otherwise H-passivated Si(111) surface, reaction SiH3CH3(g) → SiH3* + CH3* (dissociative adsorption) at two neighbouring top atoms (bare Si and bare Si), surface supercell of 1.15 nm² by r²SCAN+rVV10 => Si-Si bond length of the newly formed bond in the product 2.34 Å, C-Si internuclear distance across the new bond in the optimized product structure 1.89 Å